Simulation summary

When the reaction O-V(NMe2)3* → O-VH(NMe2)2* + MeN=CH2 (β-hydride elimination; following O-H* + V(NMe2)4 → O-V(NMe2)3* + HNMe2; the grafted V is bonded to one O of the surface) on SiO2(101) surface (α-cristobalite) bearing 4.9 OH/nm² as single silanols (cell cross-section 1.63 nm² parallel to the surface) is calculated with ωB97M-V//r2SCAN+rVV10 (remark: not checked against measurements; the reference surface isn't in its lowest form), the desorption energy E_des (gaseous product) is 0.85 eV.